{"formula": "Zn5Si", "sg": "P-62m", "xc": "DFT (r2SCAN)", "ρ × λ parallel to the c axis [10⁻¹⁶ Ω m²]": 6.991}
{"formula": "IrCuIn4", "sg": "P4/mmm", "xc": "DFT (PBEsol)", "ρ × λ parallel to the c axis [10⁻¹⁶ Ω m²]": 10.91}
{"formula": "SrCuIn3", "sg": "I4mm", "case": "on the lattice of LaCuIn3", "xc": "DFT (r2SCAN)", "ρ × λ parallel to the c axis [10⁻¹⁶ Ω m²]": 14.58}
{"formula": "BaRhSnGe2", "sg": "I4mm", "case": "on the lattice of BaNiSnGe2", "xc": "DFT (r2SCAN)", "ρ × λ parallel to the c axis [10⁻¹⁶ Ω m²]": 16.97}
{"formula": "Ti4GaSi", "sg": "I422", "xc": "DFT (r2SCAN)", "ρ × λ parallel to the c axis [10⁻¹⁶ Ω m²]": 8.016}
{"formula": "Ca2AuB", "sg": "R3m", "xc": "DFT (r2SCAN)", "remark": "doubtful", "ρ × λ parallel to the c axis [10⁻¹⁶ Ω m²]": 31.00}
{"formula": "IrNiSi", "sg": "P42/mmc", "xc": "DFT (r2SCAN)", "ρ × λ parallel to the c axis [10⁻¹⁶ Ω m²]": 12.56}
{"formula": "LaIn2Ge2", "sg": "P-3m1", "xc": "DFT (r2SCAN)", "ρ × λ parallel to the c axis [10⁻¹⁶ Ω m²]": 95.97}
{"formula": "Nb2Ge3", "sg": "I4/mmm", "xc": "DFT (PBEsol)", "ρ × λ parallel to the c axis [10⁻¹⁶ Ω m²]": 11.74}
{"formula": "VSn", "sg": "P6/mmm", "xc": "DFT (PBEsol)", "ρ × λ parallel to the c axis [10⁻¹⁶ Ω m²]": 32.03}
{"formula": "Zn2Sb", "sg": "P63/mmc", "case": "on the lattice of Au2Sb", "xc": "DFT (r2SCAN)", "ρ × λ parallel to the c axis [10⁻¹⁶ Ω m²]": 7.283}
{"formula": "SrSc2In3", "sg": "P4/mmm", "xc": "DFT (r2SCAN)", "ρ × λ parallel to the c axis [10⁻¹⁶ Ω m²]": 43.05}
{"formula": "Nb3Ru2Cu", "sg": "P4/mmm", "xc": "DFT (r2SCAN)", "ρ × λ parallel to the c axis [10⁻¹⁶ Ω m²]": 11.12}
{"formula": "MgLaZn2Ga", "sg": "I-4m2", "xc": "DFT (r2SCAN)", "ρ × λ parallel to the c axis [10⁻¹⁶ Ω m²]": 15.02}
{"formula": "SrCuIn2Ge", "sg": "I4mm", "xc": "DFT (r2SCAN)", "remark": "doubtful: two programs disagree under PBEsol", "ρ × λ parallel to the c axis [10⁻¹⁶ Ω m²]": 51.92}
{"formula": "ZrSb2", "sg": "P4/nmm", "xc": "DFT (PBEsol)", "ρ × λ parallel to the c axis [10⁻¹⁶ Ω m²]": 52.55}
{"formula": "Li3Zn", "sg": "P4/mmm", "xc": "DFT (PBEsol)", "ρ × λ parallel to the c axis [10⁻¹⁶ Ω m²]": 10.99}
{"formula": "Ru4GeSi", "sg": "P4/mmm", "xc": "DFT (PBEsol)", "ρ × λ parallel to the c axis [10⁻¹⁶ Ω m²]": 5.533}
{"formula": "BaAgSn", "sg": "P4/nmm", "xc": "DFT (r2SCAN)", "ρ × λ parallel to the c axis [10⁻¹⁶ Ω m²]": 384.3}
{"formula": "MgAl2Si2", "sg": "P-3m1", "xc": "DFT (r2SCAN)", "ρ × λ parallel to the c axis [10⁻¹⁶ Ω m²]": 59.50}
{"formula": "CaPtAl", "sg": "P4/nmm", "xc": "DFT (PBEsol)", "ρ × λ parallel to the c axis [10⁻¹⁶ Ω m²]": 34.99}
{"formula": "MgSi5", "sg": "P-6m2", "xc": "DFT (PBEsol)", "ρ × λ parallel to the c axis [10⁻¹⁶ Ω m²]": 6.258}
{"formula": "ScY3Ag2", "sg": "P4/mmm", "xc": "DFT (PBEsol)", "ρ × λ parallel to the c axis [10⁻¹⁶ Ω m²]": 49.26, "VRH Poisson's ratio": 0.292, "isotropic aggregate VP [km/s]": 4.137, "speed of sound (shear waves, polycrystal) [km/s]": 2.241, "θD from elastic constants [K]": 256.3}
{"formula": "TaAgGa", "sg": "P4/nmm", "case": "on the lattice of VAgGa", "xc": "DFT (PBEsol)", "ρ × λ parallel to the c axis [10⁻¹⁶ Ω m²]": 47.33}